## C22H20N2O8 (space group P-1)
r2SCAN+rVV10 results
mean Bader charge (C): 0.32 e
mean Bader charge (H): 0.27 e
mean Bader charge (O): -1.26 e
mean Bader charge (N): -1.17 e

## AcRbTe2O8 (space group C2/m)
r2SCAN results
mean Bader charge (Rb): 0.89 e
mean Bader charge (Ac): 2.43 e
mean Bader charge (Te): 3.34 e
mean Bader charge (O): -1.25 e

## Ag2Mg2Sr (space group I4/mmm)
r2SCAN results
mean Bader charge (Sr): 1.37 e
mean Bader charge (Mg): 1.23 e
mean Bader charge (Ag): -1.91 e

## IrFe5Si2 (space group P-4m2)
r2SCAN results
mean Bader charge (Fe): 0.18 e
mean Bader charge (Ir): -1.48 e
mean Bader charge (Si): 0.28 e

## K2NiCO7P (space group P21/m)
r2SCAN+U results
mean Bader charge (K): 0.88 e
mean Bader charge (Ni): 1.50 e
mean Bader charge (C): 2.41 e
mean Bader charge (P): 3.85 e
mean Bader charge (O): -1.36 e

## Ba7AlB6O18 (space group R-3)
r2SCAN results
mean Bader charge (Ba): 1.63 e
mean Bader charge (Al): 2.61 e
mean Bader charge (B): 2.39 e
mean Bader charge (O): -1.58 e

## SnLa4P2 (space group Cmcm)
r2SCAN+rVV10 results
mean Bader charge (La): 1.40 e
mean Bader charge (Sn): -1.91 e
mean Bader charge (P): -1.85 e

## Ag3Pt (space group P4/mmm)
r2SCAN results
mean Bader charge (Pt): -0.31 e
mean Bader charge (Ag): 0.10 e

## AgSbBr6 (space group P42/m)
r2SCAN+rVV10 results
mean Bader charge (Ag): 0.56 e
mean Bader charge (Sb): 1.81 e
mean Bader charge (Br): -0.39 e

## CoHfGe2 (space group P4/nmm)
r2SCAN results
mean Bader charge (Hf): 1.63 e
mean Bader charge (Co): -0.36 e
mean Bader charge (Ge): -0.64 e

## Ga2Ba2O5 (space group Imma)
r2SCAN results
mean Bader charge (Ba): 1.55 e
mean Bader charge (Ga): 1.90 e
mean Bader charge (O): -1.38 e

## SnCdRbCs (space group P21/m)
r2SCAN results
mean Bader charge (Cs): 0.67 e
mean Bader charge (Rb): 0.71 e
mean Bader charge (Cd): -0.29 e
mean Bader charge (Sn): -1.08 e